vdW-DF-cx predicts that InCuO (space group R-3m) (remark: doubtful: the average over energy may be far from the value at the Fermi level itself, and can even change the other way) has a N(E) within ~0.4 eV of EF of 0.235 states/eV per atom.

HSE12s gives RaMnWO6 (space group P312) (pressure: 6 GPa) a magnetic moment of 0.3 μ_B/atom.

DFT-PBEsol gives Ca2TeF2 (space group P-3m1) ((11-20)-plane biaxial strain: -0.5%) (remark: doubtful) a directionally averaged hole effective mass (harmonic mean) of 0.593 m_e.

DFT-HSE06 predicts that Mn2SnGe (space group I4mm) (+1% biaxial strain in the (001) plane) has a calculated bandgap of 0.0 eV.

BEEF-vdW gives ordered Ge0.5Si0.5O2 (space group I4_1md) (under biaxial strain of +3% in the (001) plane, other dimensions fixed) a calculated bandgap of 2.2 eV.

optB86b-vdW predicts that C6H8N2O2 (space group P2_1/c) (pressure: 2 GPa) has a calculated bandgap of 2.0 eV.

DFT-PBEsol predicts that TaMnPd6 (space group P4/mmm) (pressure: 10 GPa) has a volume per atom of 14 A^3/atom.

PET-OMat-S (machine-learned potential) gives In6S7 (space group P2_1/m) ((010)-plane biaxial strain: -2.25%) a ΔE vs. the undeformed cell of 5.429 meV atom⁻¹ and a mean in-plane stress (negative in compression) of -1.655 GPa.

MACE-MPA-0 (machine-learned potential) gives NbW2CN2 (space group Amm2) (-2% uniaxial strain along [100]) a ΔE vs. the undeformed cell of 7.637 meV atom⁻¹ and a tension-positive uniaxial stress of -11.73 GPa.

DFT-r2SCAN predicts that MgGeSbAs (space group Ama2) (C2 order with 58% unlike pairs) has a volume per atom of 28 A^3/atom.

DFT-PBEsol gives Ru6Zn5Sn (space group Cmmm) (using the Ru6Al5Sn cell parameters) a N(E) within ~0.4 eV of EF of 1.201 states/eV per atom, an electron spin polarization in an energy window around EF of -7.07 % and a max. atomic spin moment ms of 0.385 μB.

DFT-HSE06 predicts that Y4AsSb2Se (space group Imma) (ordering with Imma symmetry, 46% of pairs unlike) (remark: doubtful: it includes the strain energy of another functional's geometry) has an energy relative to the P2/m ordering of -0.211 meV atom⁻¹.

DFT-PBEsol predicts that UZn2P2O10 (space group C2/m) has a calculated minimum direct band gap of 1.847 eV.

SCAN gives Pb3CdSnTe5 (space group R3m) ((0001)-plane biaxial strain: -0.8%) a calculated bandgap of 0.3 eV.

DFT (LDA) predicts that HfSn2S2Se4 (space group P3m1) has an electron effective mass m* of 0.41 m_e.

optB88-vdW predicts that TaSe2 (space group Fmm2) ((010)-plane biaxial strain: +1%) has a N(E) within ~0.2 eV of EF of 0.866 states/eV per atom, an average vF of 2.427 10⁵ m/s, a ΔE vs. the undeformed cell of 2.919 meV atom⁻¹ and a mean in-plane stress (negative in compression) of 1.938 GPa.